{"formula": "aqueous [Ca(C3H3O4)(H2O)6]⁺ ion", "case": "dodecahedral, singlet, ligand bound by 2 carboxyl O, protonated at carboxyl O; ligand, in any protonation state: malonate", "xc": "ωB97M-V/SMD//B3LYP-D4 with no outer waters", "IAO partial charge of Ca [e]": 1.75, "IAO charge of malonate [e]": -0.93, "average H2O ligand charge (IAO) [e]": 0.03, "most positive IAO partial charge among the hydrogen atoms [e]": 0.428}